Computed values

Co₂ZnSi₂ (P4/mbm, #127) by SCAN+rVV10 (remark: doubtful: it includes the strain energy of another functional's geometry) -> ΔEf -0.25 eV per atom
Cu2CdGeTe4 (I-42m) by DFT (LDA) (remark: doubtful: it includes the strain energy of another functional's geometry) -> ΔEf 0.02 eV per atom
Yb4AgPt3Sb4 (P-43m) by LAK (remark: doubtful: it includes the strain energy of another functional's geometry) -> ΔEf -0.99 eV per atom
Zr₃MoRu₂ (P4/mmm, #123) by DFT-r2SCAN -> ΔEf -0.46 eV per atom